Simulation summary

At the DFT-HSE06 level, interstitial-type H defect near the boundary of non-crystalline Al2O3 on non-crystalline SiO2 (2.5 Å deep in the amorphous Al2O3 measured from interface #2, number of bonds: 1 to O for charge +1 e, 2 to Al for charge -1 e) (remark: one site in one model; a metastable level; this method missed its lab check; includes rebonding) shows an ε_vert(0→-1) − E_VBM(a-Al2O3) of 5.89 eV, a relaxation energy after the vertical transition from charge 0 to -1 of 3.81 eV, an ε_vert(-1→0) − E_VBM(a-Al2O3) of -0.10 eV, a relaxation energy after the vertical transition from charge -1 to 0 of 2.19 eV and a mass-weighted displacement ΔQ between charge states 0 and -1 of 9.6 amu^½ Å.